Q: What does r2SCAN meta-GGA give for Ca5Ta4O15 (No. 165)?
A: The Pugh ratio (K/G) is 1.86, the speed of sound (longitudinal) is 6.45 km s⁻¹, the shear-wave speed c_s is 3.61 km s⁻¹, the average acoustic velocity is 4.02 km s⁻¹, the Debye temperature (Θ_D) is 517 K and the amorphous limit of the lattice thermal conductivity is 1.4 W/m-K.

Q: What does r2SCAN meta-GGA give for MnFe2SnC (No. 12)?
A: The plasma frequency ω_p is 2.15 eV, the Fermi velocity v_F (rms) is 2.80 ×10⁵ m/s, the electrical resistivity times electron MFP is 32.8 ×10⁻¹⁶ Ω m², the minimum unscreened plasma frequency is 1.82 eV, the Drude plasma energy (maximum over directions) is 2.37 eV and the ρ × λ (best axis) is 26.8 ×10⁻¹⁶ Ω m².

Q: What does r2SCAN meta-GGA give for SrAuZn (No. 187)?
A: The Re ε_r at 633 nm wavelength is -7.2 and the ε″(633 nm) is 13.

Task: estimate the r2SCAN meta-GGA result for Ca3Pt7Ga2 (R-3m).
Answer: Ga-site V_zz -8.72 ×10²¹ V/m², η of the EFG at Ga 0.00, absolute value of the nuclear quadrupole coupling constant of gallium 36.0 MHz and highest nuclear quadrupole resonance frequency of gallium 18.0 MHz

Q: What does r²SCAN+U give for Ac3PuO7 (No. 63)?
A: The magnitude of the Pu spin magnetic moment with spin-orbit coupling is 2.61 Bohr magnetons and the total spin magnetization with SOC is 2.84 μB per formula unit.

Task: estimate the r2SCAN meta-GGA result for CrGeON (No. 26).
Answer: average Bader volume per Cr atom 17.2 Å³, average Bader volume per Ge atom 8.2 Å³, average Bader volume per O atom 15.1 Å³ and average Bader volume per N atom 13.8 Å³

Q: What does r2SCAN meta-GGA give for Sc6RhTe2 (No. 189)?
A: The average Bader volume per Sc atom is 14.3 Å³, the average Bader volume per Rh atom is 37.9 Å³ and the average Bader volume per Te atom is 37.4 Å³.

Task: estimate the r2SCAN meta-GGA result for HfPtCuZn (No. 216).
Answer: 5d-projected local density of states at the Fermi level per eV per hafnium atom 1.10, 5d-projected local density of states at the Fermi level per eV per platinum atom 0.23, 3d-projected local density of states at the Fermi level per eV per copper atom 0.17 and 3d-projected local density of states at the Fermi level per eV per zinc atom 0.010

Task: estimate the r²SCAN with spin–orbit coupling result for C22H24N4O4Zn (No. 2).
Answer: bandgap (r2SCAN, SOC included) 1.87 eV

Q: What does r2SCAN meta-GGA give for Nb4Rh (No. 166)?
A: The calculated energy band gap is 0.00 eV.

Task: estimate the r2SCAN meta-GGA result for TiCrMnIr (No. 216).
Answer: V/N 14.3 Å3/atom

Task: estimate the r²SCAN+rVV10 result for In2AlCrTe6 (No. 15).
Answer: V/N 30.6 Å3/atom

Q: What does r2SCAN meta-GGA give for Ca2ZnGa (No. 38)?
A: The Re ε_r at 633 nm wavelength is -9.2 and the ε″(633 nm) is 12.

Q: What does r2SCAN meta-GGA give for BaMnPtO6 (No. 149)?
A: The hole effective mass in the ab plane is 6.5 m0.

Q: What does r²SCAN+rVV10 give for Ca3BiP (P4/mbm)?
A: The energy above the convex hull is 25 meV/atom, the E_coh is 3.75 eV/atom, the D_calc is 3.87 g/cm3 and the DFT+SOC formation energy is -1.184 eV/atom.

Q: What does HSE06 hybrid DFT give for Rb7H5S (Cmcm)?
A: The calculated energy band gap is 3.40 eV.